We ran GGA-PBEsol on the solute Mn on the (100) surface of Cu (copper) in Fm-3m, No. 225 (Mn embedded in the topmost layer midway between steps, replacing one Cu, Mn–Mn spacing 7.6 Å parallel to the steps, which run along [011] between 11.4 Å terraces on non-reconstructed vicinal (9 -1 1)) and found that its local magnetic moment on Mn is 4.0 μ_B.